Computed values

* a Si dangling bond (backed by three N) with added O near the interface of Si3N4 on the polar faces of GaN, 1.0 Å into the amorphous Si3N4 from interface 2, the N face, (000-1), of GaN against Si3N4: HISS (remark: one site in one model; shallow levels aren't counted; a lower structure may be missing; the passivant also bonds to other atoms; its rebonding leaves an atom further out short of a bond) stable charge state at the VBM of GaN 1 e, stable charge state at the CBM of GaN -1 e